DFT results

Calculations on a Zn atom (bonded to 4 O at 1.89 to 1.99 Å) in amorphous InGaZnO4 generated with a cooling rate of 270 K/ps (defect-free, quenched sample 2) with LAK on r2SCAN geometries (remark: such values missed their lab check; a learned potential made the glass) yield a ⁶⁷Zn quadrupolar coupling constant C_Q of 20.7 MHz.

With r2SCAN on HSE06 geometries, we obtain for substitutional tin on the silicon site complexed with substitutional carbon on the oxygen site (SnSi–CO) in quartz (silica) in P3_221 (charge +1, spin 1/2, about C1 symmetry, nucleus: C with 2 O at 1.36 to 1.42 Å and 1 Si at 1.97 Å, part of the defect and with the most spin) (remark: this charge is never the stable one) an atomic spin population (Voronoi partitioning) of 0.723 electrons.